First-principles data

CCr2(11-20) (R-3m, no. 166), 5.5 Å thick by HSE03 (remark: doubtful: it includes the strain energy of another functional's geometry) → surface energy 3.54 J/m2
AlCo2Fe2(0001) (R-3m, no. 166), 12.3 Å thick by EAM (force field) → surface energy 2.14 J/m2
Li4N2Zn(11-20) (R-3m, no. 166), 9.0 Å thick by GGA-PBEsol → surface energy 0.87 J/m2
Br2Cl4K2Ru(101) (I4/mmm, no. 139), 11.4 Å thick by PET-OMat-S (machine-learned potential) → surface energy 0.04 J/m2
Sr4CaZn (P4/mmm), (110) surface, 11.1 Å film by WC (remark: doubtful: it includes the strain energy of another functional's geometry) → surface energy 0.48 J/m2
CCrNW(11-20) (P3m1, no. 156), 4.2 Å thick by GGA-PBEsol → surface energy 3.44 J/m2
Sn7Y3(100) (Cmmm, no. 65), 6.5 Å thick by HSE06 hybrid DFT (remark: doubtful: it includes the strain energy of another functional's geometry) → surface energy 0.91 J/m2
Ti2NbZn3 (P4/mmm), (110) surface, 4.0 Å film by PET-MAD-S 1.6 (machine-learned potential) → surface energy 1.96 J/m2
rutile CrO2(100) (P42/mnm, no. 136), 11.0 Å thick by MS2 (remark: doubtful: it includes the strain energy of another functional's geometry) → surface energy 1.26 J/m2
Ti5NbCo4 (P4/mmm), (110) surface, 4.2 Å film by PET-OMat-S (machine-learned potential) → surface energy 1.67 J/m2
Co6Nb6Ta(10-11) (R-3m, no. 166), 12.6 Å thick by GGA-PBEsol → surface energy 3.11 J/m2
Ag2SrZn(11-20) (R-3m, no. 166), 6.8 Å thick by r2SCAN meta-GGA → surface energy 0.77 J/m2
Mo3Ti(010) (Immm, no. 71), 6.6 Å thick by r2SCAN meta-GGA → surface energy 2.93 J/m2
Mg2Ti4CN (P-3m1), (11-20) surface, 7.6 Å film by HSE06 hybrid DFT (remark: doubtful: it includes the strain energy of another functional's geometry) → surface energy 2.08 J/m2
AgCa3Pd2(110) (P4/mmm, no. 123), 7.5 Å thick by HSE06 hybrid DFT (remark: doubtful: it includes the strain energy of another functional's geometry) → surface energy 0.67 J/m2
N2TaW(110) (Cmc21, no. 36), 4.1 Å thick by r2SCAN meta-GGA → surface energy 2.62 J/m2
In2Mg(010) (Cm, no. 8), 10.0 Å thick by WC (remark: doubtful: it includes the strain energy of another functional's geometry) → surface energy 0.62 J/m2
Fe2S2Tl(100) (I4/mmm, no. 139), 3.6 Å thick by GGA-PBEsol → surface energy 0.93 J/m2
Y2IrNi (P21/m), (010) surface, 6.1 Å film by r2SCAN+rVV10 → surface energy 1.71 J/m2
CdCu2GeSe4(110) (Pmn21, no. 31), 10.4 Å thick by HISS (remark: doubtful: it includes the strain energy of another functional's geometry) → surface energy 0.24 J/m2
Zr3ZnN (Cmcm), (110) surface, 12.7 Å film by GGA-PBEsol → surface energy 2.22 J/m2
AgScSe2(100) (P212121, no. 19), 4.0 Å thick by MACE-MPA-0+D3(BJ) (machine-learned potential) → surface energy 0.50 J/m2
Cu2S3SiTeZn(010) (Cm, no. 8), 11.3 Å thick by r2SCAN meta-GGA → surface energy 0.48 J/m2
Co5Mo(10-10) (P-62m, no. 189), 3.8 Å thick by HSE06 hybrid DFT (remark: doubtful: it includes the strain energy of another functional's geometry) → surface energy 1.63 J/m2